DFT results

Formula; Symmetry; Theory; Gap slope with pressure [meV/GPa]; Calculated gap slope with log volume [eV]; Calculated least direct gap slope with log volume [eV]; Hydrostatic bulk modulus [GPa]
Ca2BaP2; P-3m1; r²SCAN+rVV10; -15.9; 0.68; 1.02; 43.1